Calculated properties

Q: What does HSE06 give for the (100) surface of Ba2CdSb2 (Cmc21) (4.9 Å film)?
A: The ionization potential is 3.04 eV.

Q: What does PBEsol give for a (100)-oriented surface of AlCu<sub>5</sub>Co (I4mm) (thickness t = 3.9 Å)?
A: The density of states within about 0.2 eV of the Fermi level is 0.586 states/eV per atom, the spin polarisation near the Fermi level is -15.95 % and the largest spin moment on one atom is 1.849 μB.

Q: What does PBEsol give for a (11-20)-oriented surface of ordered In<sub>0.5</sub>Ga<sub>0.5</sub>As<sub>0.25</sub>Sb<sub>0.75</sub> (P3m1) (thickness t = 6.6 Å)?
A: The calculated band gap is 0.51 eV.

Q: What does PBEsol give for the neutral Cu vacancy in Cu<sub>4</sub>CsSe<sub>3</sub> (P4/mmm) (supercell size: 32 atoms)?
A: The density of states within about 0.4 eV of the Fermi level is 0.538 states/eV per atom.

Q: What does PBEsol give for substitutional W on the Ta site in ordered Ta<sub>0.5</sub>Nb<sub>0.5</sub>VO<sub>3</sub> (R3) (1-in-4 replacement)?
A: The largest spin moment on one atom is 1.661 μB.

Task: estimate the LDA result for substitutional Cu on the vanadium site in orthorhombic V<sub>2</sub>O<sub>5</sub> (Pmmn) (1-in-8 replacement) (remark: doubtful: it includes the strain energy of another functional's geometry).
Answer: substitution energy 10.77 eV

Q: What does HSE06 give for Sn<sub>3</sub>TiS<sub>4</sub>Te<sub>4</sub> (Cm)?
A: The calculated gap between filled and empty levels is 0.000 eV.

Task: estimate the BEEF-vdW result for Hf substituting for Sr (7-fold site) in SrCu (Pnma) (1 in 16) (remark: doubtful: it includes the strain energy of another functional's geometry).
Answer: substitution energy 1.63 eV

Task: estimate the PBEsol result for a neutral Si-on-C antisite defect (site 2 of 3) in Si<sub>5</sub>C<sub>3</sub> (P3m1) (Si-rich limit, 32-atom supercell).
Answer: formation energy 1.64 eV

Task: estimate the r²SCAN result for Sn<sub>3</sub>AlZn<sub>4</sub>SrBa (I2<sub>1</sub>2<sub>1</sub>2<sub>1</sub>).
Answer: volume 23.9 Å³ per atom

Task: estimate the PBEsol result for a (010)-oriented surface of Sn<sub>4</sub>Co (Ccce) (thickness t = 17.2 Å).
Answer: surface energy 0.59 J/m²

Q: What does HISS give for a (110)-oriented surface of NiMoTiHf (F-43m) (thickness t = 6.6 Å) (remark: doubtful: it includes the strain energy of another functional's geometry)?
A: The surface energy is 2.48 J/m².

Task: estimate the HLE17 result for the neutral Al vacancy (site 1 of 2) in ordered In<sub>0.25</sub>Al<sub>0.75</sub>N (Amm2) (supercell size: 32 atoms).
Answer: net spin moment of the cell 3.003 μB and largest spin moment on one atom 0.600 μB

Task: estimate the r²SCAN+SOC result for a neutral Y vacancy (site 1 of 3) in MgY3Ag4 (P4/mmm) (32-atom cell).
Answer: density of states within about 0.4 eV of the Fermi level 0.682 states/eV per atom

Task: estimate the LAK result for WSiC2 (R3m).
Answer: density of states within about 0.4 eV of the Fermi level 0.336 states/eV per atom

Task: estimate the rMS-RPBEl result for the neutral Ba vacancy in RuY<sub>3</sub>Ba (P6<sub>3</sub>/mmc) (pure-element reservoirs, 30-atom supercell) (remark: doubtful: it includes the strain energy of another functional's geometry).
Answer: formation energy 1.36 eV

Q: What does r²SCAN give for substitutional Ti on the Ta site (next to 10 Co and 2 Rh) in Co<sub>8</sub>RhTa<sub>3</sub> (P2/m) (1-in-6 replacement)?
A: The substitution energy is -0.18 eV.

Q: What does HSE06 give for a (100)-oriented surface of GaRb<sub>4</sub>I<sub>5</sub> (I4) (thickness t = 11.2 Å)?
A: The calculated band gap is 4.09 eV.

Task: estimate the r²SCAN result for substitutional Ca on the Na site in NaCsPH (P3m1) (1-in-9 replacement) (remark: doubtful: the result may have an error that comes from the set-up or the analysis).
Answer: largest spin moment on one atom 0.104 μB

Task: estimate the HSE06 result for PrCoGe3 (I4mm).
Answer: net magnetic moment 0.41 μB per atom

Task: estimate the HISS result for a (100) film of ScNaK<sub>2</sub>F<sub>6</sub> (approximately 12 Å thick, with Br on the outermost F sites).
Answer: calculated smallest direct gap 5.763 eV

Q: What does HSE06 give for a (100) film of W<sub>8</sub>Nb (with a thickness of about 10 Å)?
A: The density of states within about 0.2 eV of the Fermi level is 0.461 states/eV per atom.

Task: estimate the PBEsol result for a neutral native F interstitial in GaSnCsF<sub>6</sub> (P1) (pure-element reservoirs, 27-atom supercell).
Answer: formation energy -1.83 eV

Q: What does GFN1-xTB (tight binding) give for B<sub>7</sub>N<sub>5</sub>P<sub>2</sub> (R3m)?
A: The density of states within about 0.4 eV of the Fermi level is 0.038 states/eV per atom.

Q: What does PBEsol+SOC give for a (0001)-oriented surface of In<sub>2</sub>Pd<sub>4</sub>Ti<sub>3</sub> (P-3m1) (thickness t = 8.5 Å)?
A: The work function is 3.76 eV.

Task: estimate the r²SCAN+D3(BJ)-ATM result for a neutral Ca-on-In antisite defect in double perovskite InOsCa<sub>2</sub>O<sub>6</sub> (supercell size: 40 atoms) (remark: not the ground state).
Answer: net spin moment of the cell 11 μB and largest spin moment on one atom 1.500 μB

Q: What does PBEsol give for a (010)-oriented surface of Ga<sub>2</sub>InAs<sub>2</sub>Sb (Cm) (thickness t = 8.4 Å)?
A: The surface energy is 0.56 J/m².

Task: estimate the PBEsol result for a (110)-oriented surface of Al<sub>2</sub>Co<sub>3</sub>W (P4/mmm) (thickness t = 7.7 Å).
Answer: work function 4.84 eV

Task: estimate the HISS result for a (010)-oriented surface of ordered PbS<sub>0.2</sub>Se<sub>0.4</sub>Te<sub>0.4</sub> (I4mm) (thickness t = 9.3 Å).
Answer: calculated smallest direct gap 1.265 eV

Q: What does HSE06 give for a (001) film of Au4Ag3In2 (about 8 Å thick (on the ordered crystal's own axes), with Sn for the outermost Ag)?
A: The calculated band gap is 0.00 eV.

Task: estimate the TASK result for a neutral Sc-on-Ni antisite (4-fold site) in ScNi6P4 (P-6m2) (33-atom cell).
Answer: density of states within about 0.4 eV of the Fermi level 0.457 states/eV per atom

Q: What does HSE06 give for a (110)-oriented surface of Cu<sub>2</sub>FeSc<sub>8</sub> (C2/m) (thickness t = 8.9 Å) (remark: doubtful: it includes the strain energy of another functional's geometry)?
A: The surface energy is 1.55 J/m².